Simulation summary

According to Quantum ESPRESSO (ultrasoft), the Os/Co₂/Re₁/Ag₁ stack under +0.5% strain has a workfunction of 4.78 eV and an ideal work of separation of the cap layer of 6.27 J/m².
At the DFT code (r2SCAN) level, the 2% compressively strained NiO/MgO/Ag(100) heterostructure shows a workfunction of 3.81 eV, an energy of ordering (ΔE_order) of 115 meV, a film stress of -1.01 N/m and a work of separation W_sep of 0.557 J/m².
At the Quantum ESPRESSO (ultrasoft) level, Ir/Co2/Re1/Ag2 at +0.5% strain shows a workfunction of 4.72 eV and an ideal work of separation of the cap layer of 6.13 J/m².
According to VASP (PBE+U), Ag(100)|NiO|NiO has a workfunction of 3.50 eV, an energy of ordering (ΔE_order) of 44.3 meV and a work of separation W_sep of 0.435 J/m².
At the Quantum ESPRESSO (ultrasoft) level, Cu(substrate)/Ni₃/Co₁/Re₁/Zn₁ strained by +2% shows a workfunction of 4.81 eV and an ideal work of separation of the cap layer of 5.83 J/m².
At the spin-polarised PBEsol level, the stack of platinum substrate, Co₃ film and Ag₂ capping layer at a strain of −1.5% shows a workfunction of 4.72 eV.
According to VASP (PBE+U), Pd(100)|MgO|NiO|MgO at +1.6% strain has a workfunction of 3.33 eV, an energy of ordering (ΔE_order) of 70.7 meV, a film stress of -12.2 N/m and a work of separation W_sep of 0.717 J/m².
According to VASP (PBE+U), the Au(100)/NiO/NiO heterostructure at a strain of +1.5% has a workfunction of 3.92 eV, an energy of ordering (ΔE_order) of 40.9 meV and a work of separation W_sep of 0.367 J/m².